DFT results

HSE06 on r2SCAN geometries gives an O atom (bonded to 3 In and 1 Zn; 2.94 Å from the defect) at an O vacancy holding one H (charge +1; as H on metal; the missing O was bonded to 1 In and 2 Zn; nearest metals Zn at 1.8 Å, In at 2.0 Å, Zn at 2.6 Å, Zn at 3.4 Å and Zn at 3.4 Å) in amorphous In-Ga-Zn-O (In:Ga:Zn = 2:1:3) (remark: such values missed their lab check; a learned potential made the glass) a quadrupole coupling C_Q of ¹⁷O of -2.86 MHz. harmonic transition-state theory on optB88-vdW//rev-vdW-DF2 gives the reaction cyclo[C(CHO)CHCHCHCH]* → cyclo[C(CO)CHCHCHCH]* + H* on Ir(100) (remark: the same calculation in rev-vdW-DF2 missed its lab check on barriers) a log10 of the forward rate constant in s⁻¹ (200 °C) of 6.2, a log10 of the forward rate constant in s⁻¹ (300 °C) of 7.4, a log10 of the forward rate constant in s⁻¹ (400 °C) of 8.2 and a log10 of the backward rate constant in s⁻¹ (300 °C, per site at unit coverages) of 4.4. r2SCAN-D4//ωB97X-D3(BJ) gives the gas-phase dissociative electron attachment e⁻ + W(vtms)(CO)4 → W(CO)4⁻ + SiMe3(vinyl) (vtms: vinyltrimethylsilane) (remark: not checked against measurements) a thermochemical threshold energy at 0 K of -0.11 eV. r2SCAN+rVV10 gives a C atom (bonded to O and Co; one of 5 alike) of intact adsorbed dicobalt hexacarbonyl tert-butylacetylene on bare m-HfO2(-111) surface (adsorbed at a surface density of 0.76 × 10¹⁴ per cm²) (remark: at best metastable, as a reacted form is lower) a bond length C-O of 1.14 Å, a bond length C-Co of 1.77 Å and a height above the adsorbate-free surface's top heavy atom of 4.2 Å. r2SCAN gives the complex formed by a calcium-for-gallium substitution and a germanium-for-gallium substitution (Ca_Ga–Ge_Ga) in hexagonal GaN (charge 0, atom: Ge with 4 N at 1.83 to 1.91 Å, part of the defect) a Bader charge of Ge (ground state) of 2.02 e. r2SCAN+rVV10 predicts that an orthorhombic (Pca2_1) Hf0.5Zr0.5O2(001) ferroelectric capacitor with O-terminated RuO2(100) electrodes at zero bias (8 cation planes thick, ordered alloy, rutile RuO2 strained to fit the film, abrupt single-domain model, polarization counted from cubic fluorite, with 1/2 O added for each outermost cation at its top interface, polarized toward the top interface, at the interface that the polarization points away from) (remark: not checked against measurements) has an areal density of contacts from the film's Zr to the electrode's O of 5.0 per nm², a shortest length of contacts from the film's Zr to the electrode's O of 2.19 Å, a mean length of contacts from the film's Zr to the electrode's O of 2.35 Å, an areal density of contacts from the film's Zr to the electrode's Ru of 7.6 per nm², a shortest length of contacts from the film's Zr to the electrode's Ru of 2.97 Å and a mean length of contacts from the film's Zr to the electrode's Ru of 3.39 Å. r2SCAN predicts that a Zn atom (bonded to 4 O; to 5 O without the defect; 2.46 Å from the defect) at interstitial H (charge +1; as a hydroxyl; nearest metals Zn at 2.5 Å, In at 2.5 Å, Ga at 2.7 Å, In at 2.7 Å and In at 2.9 Å) in amorphous In-Ga-Zn-O (In:Ga:Zn = 2:1:1) (remark: not checked against measurements; a learned potential made the glass; includes a lasting rearrangement of the glass; without the cell's charged background, about 0.2 eV higher per unit of positive charge; with the core hole its sign may differ) has an initial-state Zn 1s binding-energy shift (relative to its element's mean in the defect-free film) of -0.14 eV and an initial-state Zn 1s binding-energy shift (relative to the same atom without the defect) of 0.27 eV. PW6B95-D3(BJ)//ωB97X-D3(BJ) predicts that the gas-phase ligand exchange AlH2(C2H5) + BH3 → AlH3 + BH2CH2CH3 (remark: not checked against measurements) has a reaction enthalpy at 298 K of -21.9 kJ/mol.